hydroxylated monoclinic ZrO2(001), with 7.5 bridging OH per nm², surface Zr atom (bonded to 6 O, and to Cl of the adsorbate; 1.1 Å below the adsorbate-free surface's top heavy atom) beside the adsorbed product of the step O-H* + HfCl4 → O-HfCl3* + HCl, coverage 0.93 per nm² by r2SCAN on r2SCAN+rVV10 geometries (remark: the product may have lower forms) -> ground-state QTAIM charge of Zr 2.63 e, final-state Bader charge of Zr, including the core-hole charge 2.68 e